Computed values

Task: estimate the PBEsol on HSE06 geometries result for a carbon–boron defect pair (C$_\text{N}$–B$_\text{Al}$) in wurtzite aluminum nitride (charge 0, spin 1/2, about C1 symmetry, nucleus: Al with 3 N at 1.87 to 1.91 Å and 1 C at 2.02 Å, 2.02 Å from the atom with the most spin) (remark: the isotropic part lacks core polarization).
Answer: a$_{iso}$(²⁷Al) 1.00 MHz and ²⁷Al anisotropic hyperfine constant b (A∥ = a + 2b) 5.69 MHz